alpha-titanium sesquioxide, H_O, 4.17% H by GGA-PBEsol (remark: doubtful: the average over energy may be far from the value at the Fermi level itself, and can even change the other way) => electronic DOS in a window of about ±0.4 eV centered on the Fermi energy 0.529 states/eV per atom
luzonite Cu₃AsS₄, In_Cu (site 1 of 2), 1 in 12 by HSE06 (remark: doubtful: the run may have ended in a false, metastable or unconverged electronic or spin state) => substitution energy E_sub 1.01 eV
YGaI4 (C2/m), sheet, 2 layers by HISS => CBM depth below vacuum 3.64 eV
Al1 B6 Hf2(101̄0) slab (P6/mmm, no. 191), 4.6 Å film by PET-OMat-S (machine-learned potential) => surface energy 3.05 J m⁻²
cadmium(II) oxide(100) slab (I4/m, no. 87), 9.0 Å film by GGA-PBEsol => CBM depth below vacuum 4.87 eV
Fe1 Pd5(010) slab (Cmmm, no. 65), 22.9 Å film by SOGGA => magnetization M 0.83 μB/atom
Co5Ni (P-62m), (10-10) surface, 14.8 Å film by GGA-PBEsol => theoretical band-gap energy 0.00 eV
CaZn2TeO6 (R3), Cu substituting for Zn (site 1 of 2), 1 in 8 by GGA-PBEsol => total magnetic moment per cell 1 μB, maximum local spin moment 0.601 μB
magnesium orthogermanate(010) slab (Pbam, no. 55), 9.0 Å film by HSE06 => VBM depth below vacuum 7.57 eV
RbScO2 (I-42d) by r2SCAN+D3(BJ) => CBM effective mass 0.46 m0
Rb2 Sb1 Sc1 Te4 (P2/m, no. 10) by DD-PBE0 => theoretical band-gap energy 1.60 eV
Cu1 Ir1 S2(100) slab (C2/m, no. 12), 11.7 Å film by SCAN+rVV10 (remark: doubtful: it includes the strain energy of another functional's geometry) => surface energy 1.15 J m⁻²
C1 O1 Ti2(110) slab (I4₁/amd, no. 141), 9.0 Å film by vdW-DF2 => electronic DOS in a window of about ±0.2 eV centered on the Fermi energy 0.429 states/eV per atom
Al3 N1 P2 (P4̄m2, no. 115), N_P× (site 1 of 3), 48-atom cell, from the pure elements by HSE06 (remark: doubtful: it includes the strain energy of another functional's geometry) => defect formation energy -0.71 eV
Cd1 Cl6 Sn1 (R3̄, no. 148), Cdᵢ×, 32-atom cell by r²SCAN => largest displacement of a host atom 0.622 Å
Sr2CuO2Br (R-3m), (11-20) surface, 6.0 Å film by PET-OMat-S (machine-learned potential) => surface energy 0.62 J m⁻²
Ac3 I1 O4 (P4/mmm, no. 123), Se_I, 1 in 4 by HSE06 => theoretical largest gap near E_F 3.422 eV, theoretical highest occupied to lowest unoccupied eigenvalue gap 0.000 eV, total magnetic moment per cell 1 μB, maximum local spin moment 0.767 μB
Ge9 Sn5 (Imm2, no. 44) by HSE06 => electronic DOS in a window of about ±0.4 eV centered on the Fermi energy 0.048 states/eV per atom
Al1 As1 In3 Sb3 (Cm, no. 8) by OFR2 => cell volume per atom 31.2 Å^3/atom
F6 Sr1 V1 Zn1(112̄0) slab (P312, no. 149), 10.8 Å film by HISS => VBM depth below vacuum 5.78 eV
Sn6B3O9BrCl2 (R3) by HSE06 => density ρ 4.345 g cm⁻³, average nearest-neighbor distance ⟨d_NN⟩ 1.883 Å, lattice parameter a 8.424 Å, c-axis length 19.39 Å, average distance from Br to its 14 nearest neighbors 3.418 Å, average distance from Cl to its 14 nearest neighbors 3.406 Å
Cu11 Ga3 (Pm, no. 6), V_Ga× (site 2 of 2), 28-atom cell, Ga-rich by optB88-vdW (remark: doubtful: it includes the strain energy of another functional's geometry) => defect formation energy 1.03 eV
Ga3Al5N8 (Pm) by r²SCAN => lattice parameter a 5.068 Å, lattice parameter b 6.269 Å, c-axis length 5.429 Å
Nb1 Ti1, (110) slab, about 14 Å thick, with Fe for the outermost Nb by GGA-PBEsol => electronic DOS in a window of about ±0.2 eV centered on the Fermi energy 1.665 states/eV per atom, degree of spin polarisation around E_F -7.51 %, maximum local spin moment 1.254 μB